PtNi3Ga4 (R3) was studied in PW91, where its density of states within about 0.2 eV of the Fermi level equals 0.329 states/eV per atom. B4N3P (P-6m2) was studied in r2SCAN+D3(BJ) (remark: doubtful: the gap is so narrow that the bands may be inverted), where its hole mass (harmonic mean over directions) equals 0.040 m_e. Within PET-OMAD-S (machine-learned potential), ordered Ga0.5Al0.5N (P3m1) (+1% isotropic strain within the (0001) plane) is found to have a volume of 11.1 Å³ per atom. HgBeS2 (P63mc) was studied in WC, where its volume equals 19.3 Å³ per atom. B31 nickel monosilicide was studied in LDA, where its density of states within about 0.2 eV of the Fermi level equals 0.253 states/eV per atom. Within PBE, InLiO (P4222) (at 8 GPa) is found to have a change in volume of -12.17 %. niobyl phosphate (NbPO5) (P4/nmm) (under +4.5% shear between [001] and [100]) was studied in PBE, where its mean distance to the nearest neighbour equals 1.603 Å, its shortest distance from O to its first shell of neighbours equals 1.540 Å and its longest distance from O to its first shell of neighbours equals 1.760 Å. InH2F (P4/mmm) was studied in r2SCAN, where its volume equals 15.1 Å³ per atom. Within PBEsol, Al8AsPSb6 (Amm2) (+3.6% shear strain between [001] and [100]) (remark: doubtful) is found to have a hole mass (harmonic mean over directions) of 0.337 m_e. ordered Na0.8Li0.2Br (I4/mmm) ([001] axis strained uniaxially by -1%) was studied in PBE, where its mean transverse strain equals 0.231 %. Within PBEsol, Sn3Si7 (Imm2) is found to have a theoretical band gap of 0.22 eV. ordered Ba0.5Ca0.5O (P4/mmm) was studied in PBE, where its density equals 4.647 g/cm³, its mean distance to the nearest neighbour equals 2.647 Å, its lattice constant a equals 3.760 Å, its lattice constant c equals 5.293 Å and its mean distance from the Ca site to its 6 nearest neighbours equals 2.655 Å.